| crystal | case | theory | remark | Bader charge of Ti (ground state) [e] | Bader charge of Ti (with the core hole, counting its charge) [e] |
|---|---|---|---|---|---|
| clean (001) face of TiSi2 in the C54 structure | surface Ti atom (bonded to H and 8 Si, and to Ge of the adsorbate; level with the adsorbate-free surface's top heavy atom) beside reacted GeH4 (split into GeH3 (on Si and Ti) and H (on Si and Ti)), adsorbed at a surface density of 0.64 × 10¹⁴ per cm² | r2SCAN on r2SCAN+rVV10 geometries | the thin slab distorts; the surface is metastable, as it has a lower form; other products may be lower | 1.25 | 0.84 |